{"formula": "InGaZnO₄ (amorphous, quench rate = 270 K/ps)", "case": "Zn atom (bonded to 4 O; to 5 O without the defect; 2.31 Å from the defect) at an O vacancy holding one H (charge +1; as H on metal; the missing O was bonded to 1 In and 3 Zn; nearest metals Zn at 1.9 Å, Zn at 1.9 Å, Zn at 2.3 Å, In at 2.4 Å and Ga at 3.6 Å)", "xc": "DFT-r2SCAN", "remark": "not checked against measurements; a learned potential made the glass; without the cell's charged background, about 0.2 eV higher per unit of positive charge; with the core hole its sign may differ", "Zn 1s XPS binding energy shift (initial-state approximation) referenced to the mean of all Zn sites in the defect-free film [eV]": 0.41, "initial-state ΔBE(Zn 1s) vs. the same atom without the defect [eV]": 0.78}
{"formula": "methylated amorphous SiO₂ with 2.8 Si-CH₃/nm² and 1.4 OH/nm² (model of SiOCH)", "case": "reaction Ru(chd)(CO)3 → Ru(chd)(CO)2* + CO (Ru(chd)(CO)3 = tricarbonyl(1,3-cyclohexadiene)ruthenium) at a full inhibitor layer of acetic acid (bound by AcOH + OH* → C2H3O2* + H2O; 0.7 per nm²), 1.45 nm² cell", "xc": "HSE06-D3(BJ)//r²SCAN+rVV10", "remark": "not checked against measurements; an unconfirmed saddle; one patch of a glass that a learned potential made; the slab may have a lower form", "ΔE‡ relative to the separated reactants [eV]": 0.93, "E_TS − E_IS, with the adsorbed state as initial state (IS) [eV]": 1.59, "shift of the transition-state energy by the inhibitor, inhibited less uninhibited surface, each at its best site [eV]": 0.01}